formula & symmetry & case & functional & surface energy [J/m^2] \\
\hline
Ga2 Ge1 Ni3 & P-6m2, no. 187 & (10-10) facet, treated as non-magnetic & r²SCAN & 1.59 \\